Computed values

formula  symmetry  system  experiment  theory  remark  result
Cd2AsCl  R-3m  at 2 GPa  -  r²SCAN  -  near-Fermi-level density of states (DOS, window half-width ≈ 0.2 eV) 0.178 states/eV per atom; average band velocity magnitude at EF 5.411 10⁵ m/s
α-NiS  P63/mmc  +2.4% biaxial strain in the (0001) plane, other dimensions held  -  r²SCAN  -  near-Fermi-level density of states (DOS, window half-width ≈ 0.2 eV) 0.662 states/eV per atom; average band velocity magnitude at EF 3.453 10⁵ m/s; strain energy Es 14.38 meV atom⁻¹; mean in-plane stress (negative in compression) 7.220 GPa
monoclinic Ge1 Ni1 Pd1 Si1  Pm  biaxial ε∥ = +4.5%, (001) plane  -  r²SCAN  -  near-Fermi-level density of states (DOS, window half-width ≈ 0.2 eV) 0.279 states/eV per atom; strain energy Es 35.65 meV atom⁻¹; mean in-plane stress (negative in compression) 8.254 GPa
hexagonal N3 Nb2 Ta1  P-6m2  -  -  GGA-PBE  doubtful  near-Fermi-level density of states (DOS, window half-width ≈ 0.2 eV) 0.086 states/eV per atom
CoCuAl2  P4/mmm  -  -  r²SCAN  -  near-Fermi-level density of states (DOS, window half-width ≈ 0.2 eV) 0.267 states/eV per atom; average band velocity magnitude at EF 7.604 10⁵ m/s; spin polarization near the Fermi level 8.64 %; maximum atom-resolved spin moment 0.717 Bohr magnetons
HfTaPd2Si4  Pm  -  -  r²SCAN  -  near-Fermi-level density of states (DOS, window half-width ≈ 0.2 eV) 0.287 states/eV per atom
Mo1 Te4 W1  -  ultrathin sheet, isotropic in-plane strain of +0.75%  -  GGA-PBEsol  -  near-Fermi-level density of states (DOS, window half-width ≈ 0.2 eV) 0.186 states/eV per atom; strain energy Es 1.376 meV atom⁻¹; avg. in-plane σ2D (tension > 0) 0.959 N/m
orthorhombic Hf4 N5 Zr1  Immm  -  -  GGA-PBEsol  -  near-Fermi-level density of states (DOS, window half-width ≈ 0.2 eV) 0.283 states/eV per atom
cubic Ag3 Zn1  Pm-3m  using the Pt3Zn cell parameters  -  GGA-PBEsol  -  near-Fermi-level density of states (DOS, window half-width ≈ 0.2 eV) 0.258 states/eV per atom; average band velocity magnitude at EF 12.24 10⁵ m/s
monoclinic C1 Ge1 Si3  Cm  -  -  GGA-PBEsol  -  near-Fermi-level density of states (DOS, window half-width ≈ 0.2 eV) 0.052 states/eV per atom
IrCoNi2Si4  Pm  on the lattice of IrPdNi2Si4  -  r²SCAN  -  near-Fermi-level density of states (DOS, window half-width ≈ 0.2 eV) 0.309 states/eV per atom
cubic perovskite SrNbO3  Pm-3m  +2% uniaxial strain along [001], other dimensions held  -  GGA-PBEsol  doubtful  near-Fermi-level density of states (DOS, window half-width ≈ 0.2 eV) 0.242 states/eV per atom
BaTiTe3  P63/mmc  -1% biaxial strain in the (0001) plane  -  r²SCAN  -  near-Fermi-level density of states (DOS, window half-width ≈ 0.2 eV) 0.398 states/eV per atom; strain energy Es 1.512 meV atom⁻¹; mean in-plane stress (negative in compression) -0.733 GPa
SnGe  P63mc  -  -  LDA  doubtful  near-Fermi-level density of states (DOS, window half-width ≈ 0.2 eV) 0.040 states/eV per atom
TiGeSi  Fdd2  -  -  LDA  -  near-Fermi-level density of states (DOS, window half-width ≈ 0.2 eV) 0.372 states/eV per atom
cubic Al2 Co1 Ru1  Fm-3m  -  -  GGA-PBEsol  -  near-Fermi-level density of states (DOS, window half-width ≈ 0.2 eV) 0.625 states/eV per atom; average band velocity magnitude at EF 4.203 10⁵ m/s
tetragonal Cd1 S2 Sn1  P4/mmm  [100] axis strained uniaxially by +3%  -  PBEsol+SOC  -  near-Fermi-level density of states (DOS, window half-width ≈ 0.2 eV) 0.189 states/eV per atom; average band velocity magnitude at EF 6.482 10⁵ m/s
rhombohedral Ag1 In1 S1 Se1  R3m  -  -  PBE+D3(BJ)  -  near-Fermi-level density of states (DOS, window half-width ≈ 0.2 eV) 0.242 states/eV per atom; average band velocity magnitude at EF 3.892 10⁵ m/s
trigonal C3 Si3 Sn2  P3m1  -  -  LDA  -  near-Fermi-level density of states (DOS, window half-width ≈ 0.2 eV) 0.271 states/eV per atom
tetragonal O6 Pb1 Sr1 Ta2  P4/mmm  using the BaSrTa2O6 cell parameters  -  GGA-PBE  -  near-Fermi-level density of states (DOS, window half-width ≈ 0.2 eV) 0.376 states/eV per atom
HfTi2NbN4  P2/m  -  -  GGA-PBE  -  near-Fermi-level density of states (DOS, window half-width ≈ 0.2 eV) 0.436 states/eV per atom
Ta7Nb  Im-3m  -  -  r²SCAN  -  near-Fermi-level density of states (DOS, window half-width ≈ 0.2 eV) 1.320 states/eV per atom
orthorhombic Fe1 Ru1  Cmmm  -  -  LDA  -  near-Fermi-level density of states (DOS, window half-width ≈ 0.2 eV) 1.450 states/eV per atom; average band velocity magnitude at EF 3.413 10⁵ m/s; spin polarization near the Fermi level -4.02 %; maximum atom-resolved spin moment 2.517 Bohr magnetons
monoclinic In1 Ni3 Sn3  Cm  -  -  r²SCAN  -  near-Fermi-level density of states (DOS, window half-width ≈ 0.2 eV) 0.473 states/eV per atom
A15 Mo3Si  Pm-3n  -  -  LDA  doubtful  near-Fermi-level density of states (DOS, window half-width ≈ 0.2 eV) 0.509 states/eV per atom
tetragonal Ca  I4/mmm  -  -  GGA-PBEsol  -  near-Fermi-level density of states (DOS, window half-width ≈ 0.2 eV) 1.417 states/eV per atom; average band velocity magnitude at EF 3.046 10⁵ m/s
Mn3ZnN  Pm-3m  on the lattice of Ni3ZnN  unstrained Mn3ZnN (cubic, Pm-3m): ordered moment 0.617 μB (for Mn, 4.2 K, Mn I site)  GGA-PBE  -  near-Fermi-level density of states (DOS, window half-width ≈ 0.2 eV) 0.807 states/eV per atom; spin polarization near the Fermi level -21.00 %; maximum atom-resolved spin moment 1.390 Bohr magnetons
orthorhombic Au1 Cu1 Sn8  C222  -  -  LAK  doubtful  near-Fermi-level density of states (DOS, window half-width ≈ 0.2 eV) 0.456 states/eV per atom
rhombohedral N4 Nb3 Ta1  R-3m  at 2.5 gigapascals  -  r²SCAN  -  near-Fermi-level density of states (DOS, window half-width ≈ 0.2 eV) 0.435 states/eV per atom
cubic Ir1 Pt1  Pm-3m  -  -  PW91  -  near-Fermi-level density of states (DOS, window half-width ≈ 0.2 eV) 1.536 states/eV per atom; average band velocity magnitude at EF 3.586 10⁵ m/s
HfNbCN  P3m1  on the lattice of HfZrCN  -  LDA  -  near-Fermi-level density of states (DOS, window half-width ≈ 0.2 eV) 0.182 states/eV per atom; average band velocity magnitude at EF 4.370 10⁵ m/s
tetragonal Cd4 Ga1 Ni5  P4/m  -  -  r²SCAN  -  near-Fermi-level density of states (DOS, window half-width ≈ 0.2 eV) 0.523 states/eV per atom